Computed values

| Formula | Space group | Case | Theory | Atomic volume [Å^3/atom] |
|---|---|---|---|---|
| Li2HgS2 (lithium mercury sulfide) | I4/mmm | - | DFT-r2SCAN | 20.6 |
| wurtsalt ZnZrN2 | P3m1 | at 2.5 GPa | DFT-r2SCAN | 12.2 |